Computed values

Formula, Space group, Case, Theory, Remark, Result
CoRuSi4 (1 1 0), #12, 3.6 Å thin film, DFT-PBEsol, -, average distance from each atom to its closest neighbor 2.302 Å; geometric slab thickness excluding atomic radii 2.641 Å; shortest interatomic distance 2.269 Å
B20 CoGe (0 0 1), #198, 9.3 Å thin film, DFT-PBEsol, doubtful: it includes the strain energy of another functional's geometry, specific surface energy 1.60 J/m^2
PSbSr, #129, -, DFT (LDA), -, theoretical band gap 0.00 eV
Ni, Fm-3m, "(001) surface, 10.4 Å film", DFT-PBEsol, -, DOS within ~0.2 eV of EF 1.648 states/eV per atom; degree of spin polarisation around EF -80.55 %; maximum local spin moment 0.768 Bohr magnetons
WGe2, I4/mmm, "Al substituting for Ge, 1 in 18", optB86b-vdW, -, DOS within ~0.4 eV of EF 0.272 states/eV per atom
C2HfSi, #160, "V(Hf)⁰ defect, relative to the pure elements, supercell of 28 atoms", DFT-PBEsol, doubtful: it includes the strain energy of another functional's geometry, formation enthalpy 7.54 eV
Mg4Se3Te, Cm, -, DFT-HSE06, -, theoretical direct band gap 2.911 eV
Al4GaP3As2, Cm, -, DFT (LDA), doubtful, CBM effective mass 0.33 mₑ